First-principles data

1. VCu₂ [Immm]: GGA-PBEsol (remark: doubtful: it relaxed to a cell whose proportions differ from the given one's by over 8%) volume 11.9 Å³ per atom
2. ScPd3Au3 [R-3], (10-11) surface, 11.8 Å film: r²SCAN E_surf 1.34 J m-2
3. Na₂TiF₆ [P3̄1m]: MS1 formation energy per atom -3.23 eV per atom
4. BeZnS2, (010) film, about 7 Å thick ({110} on the underlying cubic axes), with Se for the outermost S: PBEsol+D3(BJ) IP 5.98 eV